DFT results

PET-MAD-S 1.6 (machine-learned potential) gives a (11-20)-oriented surface of CsIrS2 (cesium iridium sulfide) in P63/mmc, #194 (5.6 Å film) a surface energy per unit area of 0.7 J/m^2.
LDA predicts that MgZrN$_2$(100) surface in Pnma (slab thickness = 9.6 Å) (remark: doubtful: it includes the strain energy of another functional's geometry) has a surface energy per unit area of 1.6 J/m^2.
HSE06 predicts that Sr$_4$Cu$_2$Al$_3$(010) surface in C2/m (slab thickness = 4.0 Å) (remark: doubtful: it includes the strain energy of another functional's geometry) has a surface energy per unit area of 0.7 J/m^2.
r2SCAN gives BaGaAlTe$_4$(100) surface in P4/nbm (slab thickness = 4.2 Å) a surface energy per unit area of 0.2 J/m^2.
MACE-MPA-0+D3(BJ) (machine-learned potential) predicts that CdIn$_2$GeAs$_4$(100) surface in I$\bar{4}$2m (slab thickness = 15.1 Å) has a surface energy per unit area of 1.0 J/m^2.
SevenNet-0 (machine-learned potential) gives Sr$_2$ScBiO$_6$(11$\bar{2}$0) surface in R$\bar{3}$ (slab thickness = 11.6 Å) a surface energy per unit area of 0.9 J/m^2.
r2SCAN gives HfTi$_3$C$_2$N$_2$(110) surface in P4mm (slab thickness = 4.4 Å) a surface energy per unit area of 1.6 J/m^2.
HSE06 gives V$_4$W$_3$Mn(110) surface in P4/mmm (slab thickness = 4.2 Å) (remark: doubtful: it includes the strain energy of another functional's geometry) a surface energy per unit area of 3.4 J/m^2.